Calculated properties

crystal	case	method	remark	imaginary vibrational frequency with the remaining glass atoms frozen [cm-1]	distance from the attacked C to the double bond's other C [Å]	interatomic distance from the attacked C center to the F of the reacting molecule [Å]	internuclear distance r from the transferred H to the F of the attacking molecule [Å]	distance from the double bond's other C to the transferred H [Å]
amorphous C96H54 (a-C:H, [H] = 36 at.%)	reaction C=C + HF → C(F)-CH of one molecule with one C=C bond, at one 1.34 Å bond picked for a low transition state, with the attacked C bonded to 3 C, and the double bond's other C to 1 H and 2 C at angles of 116° and 128° to the bond, at the transition state	r²SCAN+rVV10	the glass is a bond-switching model	489	1.45	2.44	1.57	1.16